Calculated properties

r2SCAN molecular dynamics gives the recoil ejection of Hf from the surface of rearranged form of bare monoclinic HfO2(001), then modified (O replaced by 2 F: 2.8 per nm²) (kick along the outward normal to the Hf atom, which has 4 Hf-O and 2 Hf-F bonds to the surface and lies 1.21 Å below the highest atom, 1.06 nm² cell at 0 K, one trajectory after a recoil of 17.24 eV, the departing fragment being the kicked atoms with any ligands that hung on them, less any that have broken away) a F_restore on the departing fragment, t = 145.09 fs of 0.94 eV/Å and a F_restore on the departing fragment, t = 188.08 fs of 5.03 eV/Å.
HSE06 gives the O_F–O_F pair in cubic CaF2 (most stable configuration of each charge state) (remark: the supercell may bias an open shell's anisotropy; not checked against measurements) a min. slope of formation energy vs. (001) biaxial tensile strain across orientational variants of the defect, q = +2, E_F = VBM of -128 meV/%, a largest (most positive) strain derivative of the formation energy among defect orientations, (001) biaxial tension, charge state +2, Fermi level at the valence band maximum of -121 meV/%, a lowest slope of formation energy vs. tensile strain among defect orientations, uniaxial stress along [110], charge +2, Fermi level at the valence band maximum of -77 meV/% and a max ∂E_form/∂ε for [110] uniaxial stress, tension positive, maximum taken over orientations, charge state q = +2, ε_F = VBM of 11 meV/%.
r²SCAN predicts that one He atom captured by the Al monovacancy in cubic ScAl (Pm-3m, No. 221) (8 Sc and 6 Al around the helium atom) (remark: rough, from a coarse k-mesh) has a relaxation volume ΔV_rel of 6.0 Å3.
binary-encounter-Bethe (BEB) theory on G0W0 levels//ωB97X-D3(BJ) predicts that gaseous n-C3F7OCH3 (name: heptafluoropropyl methyl ether) (remark: this method missed its lab check) has a total electron ionization (EI) cross-section maximum of 16.6 Å².